Calculated properties

CrAu$_6$In (space group P4/mmm, No. 123), neutral Cr-on-In antisite defect, 32-atom supercell, referenced to the pure elements by r²SCAN+rVV10 (remark: not the ground state) => defect formation energy 0.3 eV
Ta3ZnC2 (space group P63/mmc), Zr substituting for Ta (6-fold site), 1 in 24 by HSE => mean density of states in a window of roughly ±0.4 eV centred on E$_F$ 0.299 states/eV per atom
La3Y3ScSe8 (space group R-3m), neutral Y-on-La antisite, 30-atom cell, from the pure elements by HSE (remark: doubtful: it includes the strain energy of another functional's geometry) => defect formation energy 0.5 eV
Sc$_2$Sb (space group P4/nmm, No. 129), (101) surface plane, d$_{slab}$ = 11.0 Å by LDA (remark: doubtful: it includes the strain energy of another functional's geometry) => E$_{surf}$ 1.6 J m-2
Mg3CdZn2Se6 (space group Cm), neutral Mg vacancy (site 1 of 3), 36-atom cell by r²SCAN+D3(BJ)-ATM (remark: doubtful: the moment doesn't fit the electron count, so bands are partly filled on this k-mesh) => calculated largest energy gap near the Fermi level 1.965 eV, calculated energy of the lowest unoccupied state relative to the highest occupied state 0.000 eV
Ta$_2$WAl (space group P4/mmm, No. 123), (110) surface plane, d$_{slab}$ = 4.7 Å by HSE => calculated bandgap 0.0 eV
CaPdIn (space group P31m), neutral Pd vacancy (next to 3 Ca and 6 In), 27-atom cell by HSE => mean density of states in a window of roughly ±0.4 eV centred on E$_F$ 0.399 states/eV per atom
Sn$_2$GeSi (space group I$\bar{4}$2d, No. 122), (110) surface plane, 4.3 Å layer with hydrogen surface passivation by HISS => EA 2.8 eV